Simulation summary

| compound | symmetry | functional | remark | maximum zone-center phonon frequency (no LO-TO splitting) [cm-1] |
|---|---|---|---|---|
| CoCuSn₂ | P3̄m1, trigonal | PBEsol | without LO-TO splitting | 248 |
| BaRh₂Zn | R3m, rhombohedral | PET-OMat-S (machine-learned potential) | without LO-TO splitting | 210 |
| AgAuSn | F4̄3m, cubic | SevenNet-l3i5 (machine-learned potential) | without LO-TO splitting | 105 |
| TiHf₂NbC₄ | R3m, rhombohedral | PBEsol | without LO-TO splitting | 709 |